Computed values

formula & symmetry & theory & remark & energy of mixing from CuGe2P3 and AgGe2P3 in the Imm2 structure [meV/atom] \\
\hline
CuAgGe4P6 & Cm & AM05 & doubtful: it includes the strain energy of another functional's geometry & 6.423 \\